With r²SCAN, we obtain for PdLaAsO in #129 a plasma frequency of 3.91 eV, a rms Fermi velocity of 5.48 ×10⁵ m/s, a resistivity times mean free path of 17.7 ×10⁻¹⁶ Ω m², a lowest plasma frequency of 0.43 eV, a highest plasma frequency of 4.78 eV and a resistivity times mean free path along best axis of 11.9 ×10⁻¹⁶ Ω m². With r²SCAN, we obtain for Ti2Mo3Si4 (titanium molybdenum silicide) in #14 a plasma frequency of 2.94 eV, a rms Fermi velocity of 2.69 ×10⁵ m/s, a resistivity times mean free path of 16.2 ×10⁻¹⁶ Ω m², a lowest plasma frequency of 2.85 eV, a highest plasma frequency of 3.00 eV and a resistivity times mean free path along best axis of 15.4 ×10⁻¹⁶ Ω m². Calculations on Hf3NiGe3 (hafnium nickel germanide) in #12 with r²SCAN yield a plasma frequency of 2.40 eV, a rms Fermi velocity of 2.87 ×10⁵ m/s, a resistivity times mean free path of 27.9 ×10⁻¹⁶ Ω m², a lowest plasma frequency of 2.18 eV, a highest plasma frequency of 2.63 eV and a resistivity times mean free path along best axis of 25.9 ×10⁻¹⁶ Ω m². Calculations on Y5RuIr2 intermetallic in #55 with r²SCAN yield a plasma frequency of 2.33 eV, a rms Fermi velocity of 2.92 ×10⁵ m/s, a resistivity times mean free path of 28.7 ×10⁻¹⁶ Ω m², a lowest plasma frequency of 2.18 eV, a highest plasma frequency of 2.51 eV and a resistivity times mean free path along best axis of 24.8 ×10⁻¹⁶ Ω m². With r²SCAN, we obtain for Ti3PtO in Cmcm a plasma frequency of 3.09 eV, a rms Fermi velocity of 2.67 ×10⁵ m/s, a resistivity times mean free path of 14.7 ×10⁻¹⁶ Ω m², a lowest plasma frequency of 2.32 eV, a highest plasma frequency of 3.70 eV and a resistivity times mean free path along best axis of 11.1 ×10⁻¹⁶ Ω m². With r²SCAN, we obtain for YGaGe (yttrium gallium germanide) in #109 a plasma frequency of 2.72 eV, a rms Fermi velocity of 4.77 ×10⁵ m/s, a resistivity times mean free path of 34.5 ×10⁻¹⁶ Ω m², a lowest plasma frequency of 2.70 eV, a highest plasma frequency of 2.74 eV and a resistivity times mean free path along best axis of 33.4 ×10⁻¹⁶ Ω m². With r²SCAN, we obtain for ZrPd6Pt2 intermetallic in #136 a plasma frequency of 4.05 eV, a rms Fermi velocity of 3.10 ×10⁵ m/s, a resistivity times mean free path of 11.6 ×10⁻¹⁶ Ω m², a lowest plasma frequency of 3.75 eV, a highest plasma frequency of 4.19 eV and a resistivity times mean free path along best axis of 11.0 ×10⁻¹⁶ Ω m². Calculations on Mg2IrSi2 (magnesium iridium silicide) in #12 with r²SCAN yield a plasma frequency of 4.02 eV, a rms Fermi velocity of 6.38 ×10⁵ m/s, a resistivity times mean free path of 20.4 ×10⁻¹⁶ Ω m², a lowest plasma frequency of 3.11 eV, a highest plasma frequency of 4.99 eV and a resistivity times mean free path along best axis of 14.1 ×10⁻¹⁶ Ω m². Calculations on Mg9InAl2 in P4/mmm with r²SCAN yield a plasma frequency of 7.37 eV, a rms Fermi velocity of 10.8 ×10⁵ m/s, a resistivity times mean free path of 10.1 ×10⁻¹⁶ Ω m², a lowest plasma frequency of 6.96 eV, a highest plasma frequency of 7.56 eV and a resistivity times mean free path along best axis of 9.69 ×10⁻¹⁶ Ω m². With r²SCAN, we obtain for LaYMg14 intermetallic in #187 a plasma frequency of 3.38 eV, a rms Fermi velocity of 4.07 ×10⁵ m/s, a resistivity times mean free path of 19.3 ×10⁻¹⁶ Ω m², a lowest plasma frequency of 2.78 eV, a highest plasma frequency of 3.64 eV and a resistivity times mean free path along best axis of 16.9 ×10⁻¹⁶ Ω m². Calculations on Ca2NiPd3Ga4 intermetallic in #115 with r²SCAN yield a plasma frequency of 4.72 eV, a rms Fermi velocity of 5.27 ×10⁵ m/s, a resistivity times mean free path of 12.8 ×10⁻¹⁶ Ω m², a lowest plasma frequency of 4.17 eV, a highest plasma frequency of 4.98 eV and a resistivity times mean free path along best axis of 10.8 ×10⁻¹⁶ Ω m². Calculations on La2Ni3PtSi4 (lanthanum nickel platinum silicide) in #115 with r²SCAN yield a plasma frequency of 4.26 eV, a rms Fermi velocity of 4.42 ×10⁵ m/s, a resistivity times mean free path of 12.7 ×10⁻¹⁶ Ω m², a lowest plasma frequency of 3.08 eV, a highest plasma frequency of 4.75 eV and a resistivity times mean free path along best axis of 10.3 ×10⁻¹⁶ Ω m². Calculations on AgZr4S8 (silver zirconium sulfide) in #216 with r²SCAN yield a plasma frequency of 2.05 eV, a rms Fermi velocity of 3.48 ×10⁵ m/s and a resistivity times mean free path of 41.4 ×10⁻¹⁶ Ω m². With r²SCAN, we obtain for Ca2Mn3CuGe4 (calcium manganese copper germanide) in #115 a plasma frequency of 2.43 eV, a rms Fermi velocity of 4.12 ×10⁵ m/s, a resistivity times mean free path of 40.0 ×10⁻¹⁶ Ω m², a lowest plasma frequency of 1.30 eV, a highest plasma frequency of 2.83 eV and a resistivity times mean free path along best axis of 30.6 ×10⁻¹⁶ Ω m². With r²SCAN, we obtain for Sr3Rh4Ga4 intermetallic in #217 a plasma frequency of 2.26 eV, a rms Fermi velocity of 3.11 ×10⁵ m/s and a resistivity times mean free path of 32.8 ×10⁻¹⁶ Ω m². With r²SCAN, we obtain for SrNi2Zn2 intermetallic in #70 a plasma frequency of 2.90 eV, a rms Fermi velocity of 3.53 ×10⁵ m/s, a resistivity times mean free path of 23.8 ×10⁻¹⁶ Ω m², a lowest plasma frequency of 2.77 eV, a highest plasma frequency of 3.09 eV and a resistivity times mean free path along best axis of 21.5 ×10⁻¹⁶ Ω m².